Calculations on orthorhombic B₄Al₄P₆SbAs (No. 44) with r2SCAN yield a mean distance from Sb to its 4 nearest neighbours of 2.369 Å.

With PBE, we obtain for monoclinic Ga₂Al₃As₂Sb₃ (No. 8) a mean distance from Sb to its 4 nearest neighbours of 2.673 Å.

With PBE, we obtain for monoclinic Ga₅AlSb₃P₃ (No. 8) a mean distance from Sb to its 4 nearest neighbours of 2.644 Å and a mean distance from P to its 4 nearest neighbours of 2.434 Å.

Calculations on monoclinic Ni₂PSbS₂ (No. 4) with PBE yield a mean distance from Sb to its 4 nearest neighbours of 2.515 Å.

With PBE, we obtain for K6BiSbS8 (Cm) a mean distance from Sb to its 4 nearest neighbours of 2.370 Å and a mean distance from Bi to its 4 nearest neighbours of 2.476 Å.

Calculations on Ga5SbP3As (P1) with PBE yield a mean distance from Sb to its 4 nearest neighbours of 2.635 Å.